{"compound": "alpha-germanium telluride", "system": "Au in an interstitial position (Au_i), μ_i = μ_i(pure element) for every species", "method": "rev-vdW-DF2 with HSE06 band edges", "remark": "a lower state may be missing; not checked against measurements", "defect formation energy at mid-gap [eV]": 1.49, "equilibrium charge state for a mid-gap Fermi level [e]": 1}
{"compound": "single nickel adatom on a bare AlN(10-10) surface", "method": "HSE06//r²SCAN+rVV10", "remark": "the same calculation in r2SCAN+rVV10 missed its lab check on barriers; assumes that the spin changes freely along the path; functionals disagree on its spin", "adatom migration barrier for hopping in the most favourable direction [eV]": 0.301, "hopping diffusion barrier along the second easiest direction [eV]": 1.332}
{"compound": "a-InGaZnO (In:Ga:Zn = 1:3:6)", "system": "Zn atom (bonded to 4 O; 3.01 Å from the defect) at interstitial H (charge +1; as a hydroxyl; nearest metals Zn at 2.4 Å, Ga at 2.5 Å, Zn at 2.6 Å, Zn at 2.8 Å and Zn at 2.9 Å)", "method": "LAK on r²SCAN geometries", "remark": "such values missed their lab check; a learned potential made the glass", "C_Q(⁶⁷Zn) [MHz]": 13.6}
{"compound": "InGaZnO4 (IGZO)", "space_group": "P2/m", "system": "complex formed by O-site N and antisite Zn on the Ga sublattice (NO–ZnGa), Ga and Zn ordered in rows, charge +3, spin 1/2, on the O site with 1 Ga and 3 In at a mean 2.15 Å, about C1 symmetry, nucleus: N with 2 O at 1.34 to 1.35 Å and 1 In at 2.28 Å, part of the defect and with the most spin", "method": "r²SCAN on HSE06 geometries", "remark": "in a test radical the isotropic part was over 25% off the all-electron value", "a_iso(¹⁴N) [MHz]": 57.2, "axial part b of the ¹⁴N hyperfine interaction (A∥ = a_iso + 2b) [MHz]": 38.4}